DFT results

Calculations on the (212) surface plane of TiZnAl<sub>2</sub> (space group P4/mmm) with r2SCAN+rVV10 yield an electron work function of 4.3 eV.
Calculations on the (110) surface of Sr7Pb3N2 (space group Cmmm) with r2SCAN meta-GGA yield an electron work function of 2.4 eV.
Calculations on the (101) surface plane of Tl<sub>2</sub>MnCl<sub>4</sub> (space group I4/mmm) with r2SCAN+rVV10 yield a specific surface energy of 0.3 J/m2.
Calculations on vanadium on the zinc site in Zn<sub>4</sub>Ta<sub>2</sub>O<sub>9</sub> (space group P-3c1) with r2SCAN, against HSE06's band edges yield an E<sub>C</sub> − E<sub>D</sub> of 1.41 eV and an energy separation between the deepest defect level and the nearest band edge of 2.24 eV.
Calculations on CaZn<sub>4</sub>Te<sub>5</sub> (space group P3m1) with G₀W₀@r2SCAN (with r2SCAN's spin-orbit coupling added) yield a theoretical E<sub>g</sub>^dir (G0W0+SOC) of 2.03 eV and a theoretical difference between the direct and fundamental band gaps (G0W0+SOC) of 0.00 eV.
Calculations on Ag2O3 (space group Fdd2) with an optimally tuned hybrid with spin-orbit coupling yield a theoretical band gap E<sub>g</sub> of 1.2 eV.
With r2SCAN+rVV10, we obtain for Cd<sub>3</sub>(BO<sub>3</sub>)<sub>2</sub> (space group P-1) a G of 31 GPa and an E of 85 GPa.
With r2SCAN meta-GGA, we obtain for Cu<sub>15</sub>ZnAl<sub>4</sub> (space group P4/mmm) a compression modulus of 151 GPa.
With r2SCAN meta-GGA, we obtain for BaAg2SiS4 (space group I222) an optical dielectric constant calculated with r2SCAN of 5.62.
With r2SCAN+rVV10, we obtain for Bi10Se3 (space group R-3m) a G of 19 GPa and an E of 48 GPa.
Calculations on the (12-31) surface plane of Ba<sub>2</sub>Pd<sub>12</sub>Ge<sub>7</sub> (space group P-6) with r2SCAN meta-GGA yield a specific surface energy of 0.9 J/m2.
With a search for surface states (r2SCAN), we obtain for ringwoodite (Mg<sub>2</sub>SiO<sub>4</sub>) a theoretical in-gap extent of unoccupied surface states below the bulk CBM of 0.33 eV, a theoretical extension of filled surface states into the gap from the valence band edge of 1.86 eV and a theoretical part of the energy gap E<sub>g</sub> taken up by surface states of 2.19 eV.
Calculations on Ba<sub>2</sub>ReN<sub>3</sub> (space group Cmce) with r2SCAN meta-GGA yield a mass density of 7.19 g/cm3, a signed distance to the hull of all other phases (positive above) of 75 meV atom⁻¹, an E<sub>coh</sub> per atom of 5.15 eV atom⁻¹ and a density of states at the Fermi energy of 0.39 per eV per atom.
With an estimate of Ce³⁺'s light (r2SCAN+U ΔSCF and a learned potential's force constants), we obtain for Sr<sub>2</sub>LaGaO<sub>5</sub> (space group Ima2) an estimated Stokes shift for trivalent cerium of 0.35 eV and a predicted full width at half maximum of each of the two Ce³⁺ emission sub-bands at 300 K of 240 meV.
With r2SCAN+U, we obtain for BaVTeO<sub>6</sub> (space group P-31c) a volume per atom of 15 Å^3/atom.
With r2SCAN meta-GGA, we obtain for the (001) surface of Ag2ZnGeTe4 (space group I-42m) a specific surface energy of 0.3 J/m2.
Calculations on Ca2CdN2 (space group I4/mmm) with r2SCANh yield a theoretical band gap E<sub>g</sub> of 0.9 eV.
Calculations on Hf<sub>2</sub>Cu<sub>2</sub>Ga<sub>3</sub> (space group Cmcm) with r2SCAN meta-GGA yield a G of 76 GPa and an E of 192 GPa.
With r2SCAN meta-GGA, we obtain for Zr<sub>15</sub>VO<sub>32</sub> (space group P1) an enthalpy of formation of -3.6 eV atom⁻¹.
With r2SCAN meta-GGA, we obtain for the (100) surface plane of La<sub>4</sub>Zn<sub>2</sub>O (space group Fd-3m) (remark: on the La side of (100), next to La) an E<sub>ads</sub>(dissociated H<sub>2</sub>, adjacent fragments, r2SCAN) of -2.04 eV.
With r2SCAN meta-GGA, we obtain for the (11-20) surface plane of Zn<sub>3</sub>GaO<sub>3</sub>N (space group P3m1) a specific surface energy of 1.4 J/m2.
Calculations on K2Na5 (space group R-3m) with r2SCAN meta-GGA yield a G of 3 GPa and an E of 8 GPa.
Calculations on NdH2Cl (space group R-3m) with r2SCAN+rVV10 yield a volume per atom of 16 Å^3/atom.
With r2SCAN meta-GGA, we obtain for Ca<sub>3</sub>Pd<sub>2</sub>Cu (space group Pnma) an enthalpy of formation of -0.5 eV atom⁻¹.
Calculations on Sr<sub>3</sub>Ga<sub>2</sub>O<sub>6</sub> (space group I4/mmm) with r2SCAN+rVV10 yield a mass density of 5.59 g/cm3, a signed distance to the hull of all other phases (positive above) of 3 meV atom⁻¹ and an E<sub>coh</sub> per atom of 5.35 eV atom⁻¹.
With r2SCAN meta-GGA, we obtain for BaGe<sub>3</sub> (space group P6<sub>3</sub>/mmc) an average formation energy E<sub>f</sub> for a vacancy set of 0.75 eV.
Calculations on Mg<sub>15</sub>HgZn<sub>16</sub>S<sub>32</sub> (space group I-4m2) with r2SCANh yield a theoretical band gap E<sub>g</sub> of 3.6 eV.
Calculations on Hf<sub>2</sub>CAs (space group P6<sub>3</sub>/mmc) with DFT (PBEsol) yield a theoretical band gap E<sub>g</sub> of 0.0 eV.
Calculations on AsTe<sub>3</sub> (space group R-3m) with r2SCAN meta-GGA yield a mass density of 6.58 g/cm3, a signed distance to the hull of all other phases (positive above) of 124 meV atom⁻¹, an E<sub>coh</sub> per atom of 2.30 eV atom⁻¹ and a density of states at the Fermi energy of 0.54 per eV per atom.
With r2SCAN meta-GGA, we obtain for Sc<sub>2</sub>Ni<sub>2</sub>Tl (space group Cmmm) a volume per atom of 18 Å^3/atom.
Calculations on the (331) surface of Sc2PdGe (space group Fm-3m) with r2SCAN meta-GGA yield a specific surface energy of 1.2 J/m2.
Calculations on the (110) surface plane of α-MnMoO<sub>4</sub> with r2SCAN+U yield a H<sub>2</sub>O adsorption energy at a metal or metalloid cation site of -0.59 eV, a NH<sub>3</sub> adsorption energy at a metal or metalloid cation site of -0.80 eV and an E<sub>ads</sub>(H<sub>2</sub>O) − E<sub>ads</sub>(NH<sub>3</sub>) on a metal or metalloid ion of 0.21 eV.